Calculated properties

A neutral Pb atom on Si's site in hydrogen-passivated silicon (001) 2×1 surface at −1.5% strain parallel to the surface (slab model with a 2.29 nm² lateral cell) was studied in rev-vdW-DF2//r²SCAN+rVV10 (remark: r2SCAN+rVV10 missed its lab check), where its segregation energy from the ninth atomic layer to the sixth atomic layer (negative if favourable) equals -0.02 eV.

Within r²SCAN+rVV10, a neutral Ga atom on Si's site in clean Si(001)-(2×1) under +1.5% biaxial strain (slab model with a 2.44 nm² lateral cell) (remark: this method missed its lab check; a bare dimer is flat rather than buckled in some state; may include the trapping of the dopant's carrier; on this stretched face a flat dimer may be lower) is found to have a segregation energy from the ninth atomic layer to the sixth atomic layer (negative if favourable) of -0.12 eV.

A neutral Sb atom on Si's site in Br-covered Si(001)-2×1 (2.36 nm² cell) was studied in rev-vdW-DF2//r²SCAN+rVV10 (remark: r2SCAN+rVV10 missed its lab check), where its segregation energy from the ninth atomic layer to the sixth atomic layer (negative if favourable) equals 0.00 eV and its segregation energy from the ninth atomic layer to the top atomic layer, with that site's Br gone to the gas as ½ Br2 (negative if favourable) equals -0.09 eV.